Calculated properties

formula & system & method & smallest Zn-Zn separation within the cluster [Å] & min. distance to a surface nitrogen atom [Å] & Q_Bader of the cluster [e] & net spin magnetization of the cluster by Hirshfeld partitioning [μ_B] & E_adh (vs. isolated cluster at its as-adsorbed geometry, positive if bound) [eV] \\
\hline
a 6-atom Zn cluster on bare AlN(10-10) & lowest flat-lying form & r2SCAN+rVV10 & 2.37 & 2.01 & 0.15 & 0.0 & 6.85 \\